DFT results

PBEsol run on Ta at the Σ = 17 (410)[001] symmetric tilt boundary in face-centered cubic Cu, with 1.26 solute atoms per square nanometre (remark: the same calculation in r2SCAN missed its lab check) finished: minimum segregation energy over all sites, relative to the most stable bulk Cu site (negative if bound) = -1.09 eV
PBEsol run on C interface diffusion at the Cu(111) ∥ TaN(0001) CSL interface (WC-type TaN, N termination), 4:3 lattice match, 30° rotation, strains of -0.6% and -0.6% in TaN (remark: the same calculation in r2SCAN missed its lab check; an idealized interface) finished: solute segregation energy from the preferred site in bulk copper (negative for binding) = -0.29 eV
r²SCAN run on Zr diffusion along the coincidence interface of Cu(111) with β-Si3N4(0001), matched at 9:1 surface cells, rotated by 0°, Si3N4 strained by -0.3% and -0.3% (remark: this method missed its lab check; an idealized interface; may depend on the cell's width) finished: solute segregation energy from the preferred site in bulk copper (negative for binding) = -1.72 eV
PBEsol run on zinc diffusion along the CSL heterointerface of Cu(111) and Ru(0001), commensurate 13:12 supercell, rotated 16.1°, with Ru strained -2.7%/-2.7% (remark: the same calculation in r2SCAN missed its lab check; an idealized interface) finished: solute segregation energy from the preferred site in bulk copper (negative for binding) = -0.12 eV
r²SCAN run on S diffusion along the coincidence interface of Cu(111) with Al-terminated wurtzite AlN(0001), 13:9 lattice match, 13.9° rotation, strains of -2.2% and -2.2% in AlN (remark: this method missed its lab check; an idealized interface) finished: solute segregation energy from the preferred site in bulk copper (negative for binding) = -1.37 eV
r²SCAN run on diffusion of Pt along the coincidence interface between Cu(111) and N-terminated TiN(111), 4:3 lattice match, 30° rotation, strains of -2.4% and -2.4% in TiN (remark: this method missed its lab check; an idealized interface) finished: solute segregation energy from the preferred site in bulk copper (negative for binding) = 0.01 eV
RPBE run on Mn diffusion along the coincidence interface of Cu(111) with bcc Ta(110), commensurate 14:10 supercell, rotated 10.2°, with Ta strained 3.1%/-2.7% (remark: the same calculation in r2SCAN missed its lab check; an idealized interface) finished: solute segregation energy from the preferred site in bulk copper (negative for binding) = -0.11 eV